CsIrO2 (R-3m, #166)
functional: DFT (PBEsol)
mean atomic volume: 14.6 Å³ per atom

fluorite-type NiSi2, +1.2% biaxial strain parallel to (111)
functional: GFN1-xTB (tight binding)
softest optical mode frequency at q = 0 (negative if unstable): 167.1 cm-1

YLaSi2 (Amm2, #38), with the lattice vectors of CaLaSi2
functional: r2SCAN meta-GGA
mean nearest-neighbor separation: 2.814 Å
average of the 7 shortest interatomic distances from the Y site: 3.143 Å

VCo3S4 (P-43m), on the lattice of VCo3Se4
functional: DFT-LDA
remark: without LO-TO splitting
top zone-centre optical mode: 483 cm-1